{"formula": "rutile TiO₂ with 1 Ti replaced by Te in a supercell of 8 formula units", "case": "stress-free, space group Cm, the ideal rutile cell's axes a ≤ b", "xc": "r2SCAN+rVV10", "remark": "not checked against measurements", "lattice parameter a [Å]": 4.637, "lattice parameter b [Å]": 4.637, "lattice parameter c [Å]": 3.008, "Vf.u. [Å³]": 32.33, "maximum deviation of the cell angles from 90° [°]": 0.7}
{"formula": "adsorbed CH₃NCH₂ on Al/Rh-terminated RhAl(110)", "xc": "optB88-vdW//rev-vdW-DF2", "remark": "the same calculation in rev-vdW-DF2 missed its lab check on binding energies", "ΔG of adsorption at 200 °C and a pressure of 10 Pa, harmonic adsorbate model [eV]": 0.06, "ΔG of adsorption at 300 °C and a pressure of 10 Pa, harmonic adsorbate model [eV]": 0.33, "ΔG of adsorption at 400 °C and a pressure of 10 Pa, harmonic adsorbate model [eV]": 0.61}